First-principles data

formula  space group  case  method  average DOS within approximately ±0.4 eV of the Fermi level [states/eV per atom]
C4 Mn1 Mo5 N4 Ru2  P3m1  close dopant pair  r2SCAN meta-GGA  0.530
As4 Rh6 Sr1  P$\bar{6}$m2  -  HSE12s  0.359